First-principles data

Compound & Space group & Case & Functional & Remark & Result \\
\hline
clean (-111)-oriented monoclinic HfO2 surface & - & F atom (in F5W; bonded to W, and to Hf of the surface; F-W 1.98 Å, F-surface Hf 2.17 Å) of the adsorbed product of the step WF6 → WF5* + F*, coverage 0.76 per nm² & PBEsol ΔSCF on r2SCAN+rVV10 geometries & not checked against measurements; the product may have lower forms & core-level F 1s binding-energy shift (relative to F bonded to W in gaseous WF6) -2.31 eV \\
monoclinic zirconium oxide & P21/c & Hf_Zr–F_O center, charge +1, on the O site with 3 Zr at 2.05 to 2.16 Å, atom: F with 1 Hf at 2.15 Å, 2 Zr at 2.21 to 2.31 Å and 6 O at 2.51 to 2.78 Å, part of the defect & HSE06 ΔSCF on r2SCAN geometries & such values missed their lab check, which had only other elements & core-level F 1s binding-energy shift (relative to F on O's site at charge +1) 0.00 eV \\